low-density non-crystalline InGaZnO₄ (mass density 5.53 g/cm³), O atom (neighbours Ga at 1.84 Å (which has 4 O), Zn at 2.04 Å (5 O), In at 2.15 Å (5 O), In at 2.50 Å (5 O); 2.38 Å from the defect) at an O vacancy holding one H (charge +1; as H on metal; the missing O was bonded to 3 Ga and 1 Zn; nearest metals Ga at 2.1 Å, Zn at 2.2 Å, Ga at 2.4 Å, Ga at 2.5 Å and Ga at 3.1 Å); HSE06 on r²SCAN geometries (remark: such values missed their lab check; a learned potential made the glass; the structure isn't a minimum in HSE06); NQCC C_Q for ¹⁷O: 3.76 MHz; asymmetry parameter of the nuclear quadrupole interaction: 0.70